When V(Ti)^{×} (site 2 of 2) in Ti2HfGeO8 in No. 35 (24-atom simulation cell, with respect to the elemental phases) is calculated with TPSS (remark: doubtful: it includes the strain energy of another functional's geometry), the E_form is 15.54 eV.
When In(As)^{×} (site 1 of 4) in ordered InAs0.8Sb0.2 in No. 8 (30-atom simulation cell, with respect to the elemental phases) is calculated with SevenNet-l3i5 (machine-learned potential), the E_form is 1.36 eV.
We ran DFT-PBE on V(Cu)^{×} in Al3Cu2Co in No. 123 (24-atom simulation cell, with respect to the elemental phases) (remark: doubtful: it includes the strain energy of another functional's geometry) and found that its E_form is 0.13 eV.
When V(P)^{×} (next to 4 Al) in Al2GaIn2P5 in No. 119 (30-atom simulation cell, with respect to the elemental phases) is calculated with PET-OMat-S+D3(BJ) (machine-learned potential), the E_form is 3.97 eV.
We ran DFT-PBEsol on V(K)^{×} in TiK2F6 in No. 164 (27-atom simulation cell, with respect to the elemental phases) and found that its E_form is 7.03 eV.
We ran PET-OMat-S (machine-learned potential) on Ni(i)^{×} in NiCo3Si8 in No. 139 (24-atom simulation cell, with respect to the elemental phases) and found that its E_form is -0.20 eV.
When Pd(In)^{×} in InPd2Sb in No. 123 (32-atom simulation cell, with respect to the elemental phases) is calculated with DFT-PBE (remark: doubtful: it includes the strain energy of another functional's geometry), the E_form is -0.19 eV.
We ran MACE-MPA-0 (machine-learned potential) on V(Zn)^{×} in ZnMn in No. 221 (Zn-rich limit, 32-atom supercell) and found that its E_form is 1.62 eV.
We ran DFT-r2SCAN on O(i)^{×} in B3NP2 in No. 44 (30-atom simulation cell, with respect to the elemental phases) (remark: doubtful) and found that its E_form is 0.56 eV.
We ran MACE-MPA-0 (machine-learned potential) on V(C)^{×} in SiC in No. 194 (Si-rich limit, 36-atom supercell) and found that its E_form is 1.34 eV.
We ran SCAN on Pb(i)^{×} in Pb2Si3C5 in No. 5 (30-atom simulation cell, with respect to the elemental phases) (remark: doubtful: it includes the strain energy of another functional's geometry) and found that its E_form is 8.45 eV.
We ran LAK on v(V)^{×} in V2Ta Laves phase in No. 227 (V-rich limit, 24-atom supercell) (remark: doubtful: it includes the strain energy of another functional's geometry) and found that its E_form is 2.56 eV.
When V(Ni)^{×} in Cu3Au-type Ni3Pt (Ni-rich limit, 32-atom supercell) is calculated with MACE-MPA-0 (machine-learned potential), the E_form is 1.33 eV.
We ran DFT-PBE on a neutral Co-on-Si antisite (next to 2 Co, 2 Ni and 6 Si) in CoNi3Si8 in Pmmm (24-atom cell, from the pure elements) and found that its E_form is 0.78 eV.
When a neutral Mo-on-Se antisite (next to 1 Mo and 2 W) in W3MoS5Se3 in Pm (24-atom cell, from the pure elements) is calculated with rev-vdW-DF2, the E_form is 4.80 eV.
When V(Se)^{×} (site 1 of 3) in Ga3InSe3S in No. 156 (32-atom simulation cell, with respect to the elemental phases) is calculated with PBE+D3(BJ), the E_form is 2.99 eV.